When Fe on Ga's site in β-Ga2O3 in C2/m (charge -1, spin 2, on the Ga site with 6 O at a mean 2.00 Å, about Cs symmetry, nucleus: Ga with 4 O at 1.80 to 1.88 Å, 3.28 Å from the atom with the most spin, mean of 2 alike) is calculated with hybrid DFT (HSE06), the C_Q(⁶⁹Ga) is -21.8 MHz, the η_Q is 0.57, the spin density integrated over the atom's Voronoi cell is 0.002 electrons, the p contribution to the site's PAW-sphere spin magnetisation is 0.001 electrons and the atomic d spin population ρ_d (PAW sphere) is 0.001 electrons.

When Mn on Ga's site next to interstitial F in wurtzite GaN in P63mc (charge +2, spin 1/2, about Cs symmetry, nucleus: Ga with 4 N at 1.90 to 2.03 Å, 3.51 Å from the atom with the most spin) is calculated with r2SCAN on HSE06 geometries (remark: may be spin-contaminated), the C_Q(⁶⁹Ga) is 58.4 MHz and the spin density integrated over the atom's Voronoi cell is 0.001 electrons.